Simulation summary

BaNb<sub>2</sub>O<sub>6</sub> (barium metaniobate) (space group C2/m, #12) by DFT-r2SCAN -> E<sub>f</sub> -3.09 eV/atom
ordered In<sub>0.4</sub>Ga<sub>0.6</sub>Sb (space group I-4m2, #119) by DFT-PBEsol -> E<sub>f</sub> -0.09 eV/atom
CsClF<sub>2</sub> (space group C2/m, #12) by TPSS (remark: doubtful: it includes the strain energy of another functional's geometry) -> E<sub>f</sub> -1.71 eV/atom
Ta<sub>3</sub>MoAs<sub>3</sub>P (space group Cm, #8) by DFT-PBEsol -> E<sub>f</sub> -0.62 eV/atom